Ba4AsBr4Cl (Immm) | LAK (remark: doubtful: it includes the strain energy of another functional's geometry) | energy of mixing from Ba4AsBr5 and Ba4AsCl5 in the Immm structure 6.670 meV/atom